Ca3La2 (R-3m), (11-20) surface, 5.6 Å film by PET-MAD-S 1.6 (machine-learned potential) -> surface energy 0.7 J/m²
Ba₈Ca (I4/mmm), (101) face, 11.2 Å thin film by GGA-PBEsol -> surface energy 0.4 J/m²
ScAlGe (P4/nmm), (100) surface, 7.7 Å film by BEEF-vdW (remark: doubtful: it includes the strain energy of another functional's geometry) -> surface energy 1.2 J/m²
KTaO3 (C2/c), (010) surface, 10.6 Å film by GGA-PBEsol -> surface energy 0.7 J/m²
Ti4CuAl3 (R3m), (11-20) surface, 4.3 Å film by optB88-vdW (remark: doubtful: it includes the strain energy of another functional's geometry) -> surface energy 1.7 J/m²
Cr₄Mo (I4/m), (100) face, 16.1 Å thin film by PET-OMat-S (machine-learned potential) -> surface energy 3.1 J/m²
B₂Pt₅ (C2/c), (110) face, 9.0 Å thin film by GGA-PBEsol -> surface energy 1.9 J/m²
CoRhTaZn (F4̄3m), (110) face, 6.4 Å thin film by DFT-LDA (remark: doubtful: it includes the strain energy of another functional's geometry) -> surface energy 2.6 J/m²
Al₂Ga₂NP₃ (Cm), (010) face, 7.3 Å thin film by r²SCAN -> surface energy 0.8 J/m²
L12 zirconium trialuminide, (111) face, 9.4 Å thin film by GGA-PBEsol -> surface energy 1.2 J/m²
K₂PRb (Fm3̄m), (110) face, 16.8 Å thin film by MS1 (remark: doubtful: it includes the strain energy of another functional's geometry) -> surface energy 0.3 J/m²
Ag₂LaZn (R3̄m), (112̄0) face, 6.9 Å thin film by optPBE-vdW (remark: doubtful: it includes the strain energy of another functional's geometry) -> surface energy 0.9 J/m²
BaNiSi (Cmce), (001) surface, 7.5 Å film by GGA-PBEsol -> surface energy 1.2 J/m²
Ba₂BiO₆Sb (C2/m), (010) face, 12.0 Å thin film by BEEF-vdW (remark: doubtful: it includes the strain energy of another functional's geometry) -> surface energy 0.9 J/m²
Pb₂SeSnTe₂ (P3m1), (112̄0) face, 8.9 Å thin film by PET-MAD-S 1.6 (machine-learned potential) -> surface energy 0.2 J/m²
IrSiTe (P2₁/c), (001) face, 8.7 Å thin film by HSE (remark: doubtful: it includes the strain energy of another functional's geometry) -> surface energy 1.2 J/m²